Ti on Ir's site in amorphous Ir45Ta55, mean over sites by r2SCAN meta-GGA (remark: not checked against measurements; a learned potential made the glass; only 1 site gave a value; sites were chosen for an easy hop of the host's atom) → binding energy to a neighbouring Ir vacancy (positive if they attract) -0.25 eV